DFT results

| Formula | Case | Theory | Calculated bandgap energy [eV] |
|---|---|---|---|
| L12 VRh₃ | ε_biax = +2.4% in the (111) plane | M06-SX | 0.0 |